Simulation summary

crystal	symmetry	system	theory	remark	result
alpha-quartz silica	-	N interstitial (Nᵢ), M_tot = 0 μ_B at q = -1, M_tot = 1 μ_B at q = -2, metastable state at q = -1	r2SCAN meta-GGA	a lower electronic state was found; one charge is never the lowest (negative U); such energies were too low in their lab check	vertical photoionization energy for electron emission from charge state -2 3.98 eV; vertical optical emission energy, defect to valence band, charge -2 before capture 2.62 eV
zinc blende Si₀.₅Ge₀.₅	F-43m, #216	complex of a F interstitial and a vacancy on the Ge sublattice (Fᵢ–V_Ge), ordered compound, not a random alloy, M_tot(q = -1) = 2 μB, M_tot(q = -2) = 1 μB	r2SCAN meta-GGA	the spin is unsure; one charge would lose its carrier to a band; such energies were too low in their lab check	vertical photoionization energy for electron emission from charge state -2 0.10 eV; vertical optical emission energy, defect to valence band, charge -2 before capture 0.68 eV
beta-silicon nitride	P6₃/m, #176	As at the N position (As_N), N sublattice position coordinated by 3 Si atoms, mean separation 1.74 Å, total spin magnetization 1 μB (charge state -1), 0 μB (charge state -2), metastable state of the -2 defect	HISS	one charge is never the lowest (negative U); such values missed their lab check	vertical photoionization energy for electron emission from charge state -2 2.78 eV; vertical optical emission energy, defect to valence band, charge -2 before capture 3.85 eV
monoclinic gallium oxide	-	Pt at the Ga position (Pt_Ga), Ga site, CN = 6 (O), d_avg = 2.00 Å, M = 1 μB (q = 0), 0 μB (q = -1)	HSE06 hybrid DFT	a lower electronic state was found; such energies were too low in their lab check	vertical photoionization energy for electron emission from charge state -1 1.65 eV